{"formula": "cubic ordered Ga₀.₇₅Al₀.₂₅P", "sg": "P4̄3m, cubic", "case": "substitutional bismuth on the aluminum site, an ordered alloy", "xc": "G0W0@r2SCAN + r2SCAN relaxation energies", "remark": "spin-orbit coupling matters here, and is left out; not converged with the cell's size; not checked against measurements", "(+/2+) thermodynamic transition level above the valence band edge [eV]": 0.69, "(0/+) thermodynamic transition level above the valence band edge [eV]": 1.26}
{"formula": "gaseous ZnC7H14O2, the monomer of Zn4(C5H9O2)4(Et)4 (C5H9O2 has SMILES [O-]CC1CCCO1)", "case": "from the I41/a polymorph, 2 formula units per primitive cell", "xc": "rev-vdW-DF2", "dipole moment [D]": 3.04, "lowest normal-mode frequency (harmonic) [cm-1]": 41}
{"formula": "an N dangling bond (backed by three Ga) with added H near the interface of Si3N4 on the polar faces of GaN", "case": "1.0 Å into the GaN from interface 2, the N face, (000-1), of GaN against Si3N4", "xc": "DFT (r2SCAN)", "remark": "one site in one model; a lower structure may be missing; not checked against measurements", "Eb (>0 bound) vs. interstitial H at 4.9 Å in GaN, EF = E_VBM(GaN) [eV]": 1.48, "hydrogen binding energy (> 0 if bound) relative to the interstitial 4.9 Å within GaN, EF at mid-gap of GaN [eV]": 2.40, "energy to release H into an interstitial site 4.9 Å into GaN, Fermi level at the GaN conduction-band minimum [eV]": 2.40}
{"formula": "non-crystalline InGaZnO4", "case": "O atom (bonded to 1 In, 1 Ga and 1 Zn; 3.82 Å from the defect) at an O vacancy holding one H (charge -1; as H on metal; the missing O was bonded to 3 In and 1 Zn; nearest metals In at 2.1 Å, In at 2.1 Å, In at 2.4 Å, Zn at 2.4 Å and Zn at 3.0 Å)", "xc": "DFT (r2SCAN)", "remark": "such values missed their lab check; a learned potential made the glass; it may ionize in a larger cell; metals trap two of the electrons, and in HSE06 such forms are almost never as stable as charge +1", "nuclear quadrupole coupling constant C_Q of ¹⁷O [MHz]": -3.58, "quadrupole asymmetry parameter η": 0.10}